First-principles data

At the DFT (PBEsol) level, Cl in the Σ5 (001) twist grain boundary of FCC Ir (one solute atom per 0.74 nm²) (remark: the same calculation in r2SCAN missed its lab check) shows an energy change on moving the solute from a substitutional site in bulk Ir to the most stable segregation site of -1.90 eV.